First-principles data

hydroxylated anatase TiO2(001), with 4.7 terminal OH per nm², etch step *Ti + *OH + HF(g) + NH3(g) → *Ti-F + H2O(g) + NH3(g) (HF turning OH into H2O, with NH3 as the proton's relay), 1.28 nm² cell by transition-state theory on r2SCAN+rVV10 (remark: not checked against measurements; a barrierless path may exist; a higher saddle may lie on the way; the products lie above the transition state; the saddle covers only a later part of the step) → lg k from the beginning of the path, k in s⁻¹, at 25 °C 11.8
CH<sub>2</sub>* → CH* + H* on Al/Rh-terminated RhAl(110) by harmonic transition-state theory on r2SCAN+rVV10//rev-vdW-DF2 (remark: the same calculation in rev-vdW-DF2 missed its lab check on barriers) → decadic logarithm of the forward rate coefficient in s⁻¹ at 200 °C 6.7, decadic logarithm of the forward rate coefficient in s⁻¹ at 300 °C 7.8, decadic logarithm of the forward rate coefficient in s⁻¹ at 400 °C 8.6, log10 of the reverse rate constant in s⁻¹ at 300 °C, per site at unit coverages 6.0
third intermediate in the aqueous cleavage of the Si-N bond of SiH2(NH2)-NHSiH3 (a cluster model of hydrogen-rich nitride or polysilazane) by acid hydrolysis with H3O⁺, 3 further explicit waters, etchant at 1 mol/L, associative path; at this point: adduct by ωB97M-V/SMD//B3LYP-D4 → Wiberg bond index of the Si–N bond to the leaving group 0.42, IAO atomic charge at the Si centre 1.28 e, IAO partial charge of the leaving nitrogen atom -0.93 e, Wiberg bond order of the new Si–O bond 0.74
Pt2Si (space group I4/mmm), r2SCAN structure by r2SCAN + SOC → average Fermi velocity 11.0 ×10⁵ m/s